Compound  Space group  System  Method  Remark  Result  experimental value
Nb3Ni2Si  Fd-3m  (210) surface, no spin  DFT-r2SCAN  -  surface formation energy 2.68 J m⁻²  -
Sr3Sn2Se5  P1  -  r2SCAN+rVV10  -  magnetic moment 0.00 μB per atom  -
Cd30SnSe21S11  #8  interstitial silver atom  r2SCAN+rVV10  -  volume occupied by a single inserted Ag atom 31.5 Å³; change in total magnetization of the cell upon insertion of one Ag atom 0.88 μB  -
ordered Cd0.25Zn1.75As2O7  #1  -  DFT-PBEsol  -  magnetic moment 0.00 μB per atom  -
BeGaB3O7 (110) surface  #20  -  DFT-r2SCAN  -  VBM depth below vacuum 7.06 eV  -
ordered Mg0.75Zn0.25Te  #215  lithium-for-magnesium substitution  derived from HSE06, and from the study of a defect (r2SCAN+rVV10, against HSE06's band edges, with one trapped carrier's self-interaction removed)  -  impurity acceptor level depth, measured from the closest band edge 0.58 eV  -
Bi2NiO4  P4/ncc  (001) surface, no spin  r2SCAN+U  -  VBM depth below vacuum 4.99 eV  -
AgMo3O10  #13  -  r2SCAN+U  -  modulus of elasticity in shear 28 GPa; modulus of elasticity 71 GPa  -
SrLaCuSe3  #62  -  DFT-r2SCAN  -  magnetic moment 0.00 μB per atom  -
MgB2C  #63  -  DFT-r2SCAN  -  magnetic moment 0.00 μB per atom  -
BaSc12S14  P4/mmm  -  DFT-r2SCAN  -  modulus of elasticity in shear 53 GPa; modulus of elasticity 132 GPa  -
CaCu2SiSe4  I-42m  -  DFT-HSE06  -  computed minimum direct band gap 2.57 eV  -
TiW3  #225  -  DFT-r2SCAN  -  density 15.77 g/cc; energy relative to the most stable decomposition products 35 meV/atom; E_coh 7.19 eV per atom; density of states at the Fermi level 0.78 per eV per atom  -
Zr3WOs3 (14-50) surface  #148  -  DFT-r2SCAN  -  work function 4.39 eV  -
NaAlTe2  #43  -  r2SCAN+rVV10  -  computed E_gap 2.69 eV  -
Cs2PdGeO4  #84  -  DFT-HSE06  -  computed minimum direct band gap 1.86 eV; computed band gap including spin-orbit coupling 1.84 eV  -
MgIn3Te4  #121  -  r2SCAN+rVV10  -  magnetic moment 0.00 μB per atom  -
TiWCo2Ge2 (110) surface  #122  -  DFT-r2SCAN  -  r2SCAN-calculated energy of nondissociative adsorption of NH3 -1.51 eV  -
GdAg24AlRh6F48  P-1  -  DFT-r2SCAN  the magnetic order is undecided  max. atomic moment 6.83 μB; volume magnetization μ0M 0.07 T; magnetic energy difference ΔE = E_other − EFM (lowest-energy other order) 0.0 meV per magnetic atom  -
InPaO3 (12-32) surface  #160  -  r2SCAN+rVV10  -  surface formation energy 0.96 J m⁻²  -
NaScS2  #166  phosphorus-for-sulfur substitution  the study of a defect (r2SCAN+rVV10, against HSE06's band edges, with one trapped carrier's self-interaction removed)  -  defect formation enthalpy at mid-gap EF under the growth conditions most favourable to the defect 1.13 eV  -
SrBi2O6  #162  -  HSE06+D3  -  computed minimum direct band gap 3.15 eV; computed band gap including spin-orbit coupling 3.05 eV; density 7.22 g/cc; energy relative to the most stable decomposition products 45 meV/atom  optical gap = 1.93 eV (diffuse reflectance)
Ge12Si11  Pm-3n  -  r2SCAN+rVV10  -  atomic volume 24.1 Å^3/atom  -
15R-ZnS  -  -  DFT-r2SCAN  -  formation energy from the elements -0.98 eV per atom  ZnS (sphalerite, F-43m): formation enthalpy = -205 kJ/mol, or -1.0624 eV/atom
Ti3SiN2  #194  -  DFT-r2SCAN  -  density 4.89 g/cc; energy relative to the most stable decomposition products 42 meV/atom; E_coh 6.23 eV per atom; density of states at the Fermi level 0.39 per eV per atom  -
Na2CdSnS4  I-4  -  r2SCAN+rVV10  -  density 3.26 g/cc; energy relative to the most stable decomposition products 51 meV/atom; E_coh 3.35 eV per atom  -
Zr2CdC  P63/mmc  -  DFT-r2SCAN  -  atomic volume 18.4 Å^3/atom  -
Mn4SiB4  Immm  -  DFT-r2SCAN  -  density 6.20 g/cc; energy relative to the most stable decomposition products 71 meV/atom; E_coh 5.05 eV per atom; density of states at the Fermi level 0.23 per eV per atom  -
TlVO3  #62  -  r2SCAN+U+rVV10  -  formation energy from the elements -1.94 eV per atom  -
RbTbS2  #166  -  DFT-r2SCAN  -  hydrogenic donor binding energy 96.7 meV; effective Bohr radius of a hydrogenic donor 6.9 Å; effective static dielectric constant seen by a point charge 11.2  -
Ti2ReNi2Ga (11-20) surface  #164  -  RPBE  on (11−20), next to Ni and Ti  activation barrier Ea for CO(ads) dissociation calculated with the RPBE functional 1.09 eV; transition-state energy ETS for dissociative adsorption of CO with the RPBE functional -0.73 eV; final-state energy EFS for CO dissociation (adjacent fragments, RPBE) -2.01 eV  -
K2PdAs2  #63  -  DD-r2SCANH with spin-orbit coupling  -  computed E_gap 1.98 eV  -